bare W(110), reaction Mo(C6H6)2 → C12H11Mo* + H* (by C-H scission) at a full inhibitor layer of aniline (bound by aniline → C6H6N* + ½ H2; 2.7 per nm²), less one molecule per cell,, 1.48 nm² cell, gas at 10 Pa / transition-state theory on optB88-vdW//r2SCAN+rVV10 (remark: not checked against measurements; a spectator ligand has slipped on or left its metal; a structure isn't fully relaxed; an unconfirmed saddle; other bonds change too; with estimated vibrations) / log10 of the reaction probability per impingement at T = 250 °C 0.0
monoclinic HfO2(001) after amination to coverages of 3.8 nm⁻² bridging NH2 and 3.8 nm⁻² bridging OH, reaction Ru(EtCp)2 → Ru(EtCp)* + EtCp* (Ru(EtCp)2 = bis(ethylcyclopentadienyl)ruthenium), lateral cell area 1.06 nm², under 10 Pa of gas / transition-state theory on rev-vdW-DF2//r2SCAN+rVV10 (remark: this method missed its lab check on sticking probabilities; a lower path may exist; crowded by its periodic images; the slab has a lower form; with estimated vibrations) / log10 of the first-order rate constant for reaction of the adsorbed species, in s⁻¹, at 250 °C -17.6
bare Ru(0001) slab, reaction [C6H6N]* + CCTBA → [C6H6N]Co2(CO)5(C6H10)* + CO (CCTBA = dicobalt hexacarbonyl tert-butylacetylene) at a full inhibitor layer of aniline (bound by aniline → C6H6N* + ½ H2; 1.9 per nm²), cell footprint 1.57 nm² / optB88-vdW//r2SCAN+rVV10 (remark: not checked against measurements; a spectator ligand has slipped on or left its metal) / reaction energy to the adsorbed products, relative to the separated reactants -1.25 eV / reaction energy to the fully separated products, referenced to the separated reactants 0.62 eV
a-SiO2 slab with 4.1 surface OH per nm², reaction C6H15Si* + H2O → C6H16OSi + H* at a full inhibitor layer of butyl(dimethylamino)dimethylsilane (bound by SiMe2(nBu)(NMe2) + H* → SiC6H15* + C2H7N; 2.1 per nm²), lateral cell area 1.45 nm², under 10 Pa of gas / transition-state theory on optB88-vdW//r2SCAN+rVV10 (remark: r2SCAN+rVV10 missed its lab check on layers' densities and losses; a higher saddle may lie on the way; one patch of a glass that a learned potential made; the slab has a lower form) / log₁₀ of the net reaction rate per surface site (s⁻¹) at 150 °C, side reactions ignored -11.1 / log₁₀ of the net reaction rate per surface site (s⁻¹) at 250 °C, side reactions ignored -9.0 / log₁₀ of the net reaction rate per surface site (s⁻¹) at 350 °C, side reactions ignored -7.5 / log₁₀ of the net reaction rate per surface site (s⁻¹) at 450 °C, side reactions ignored -6.4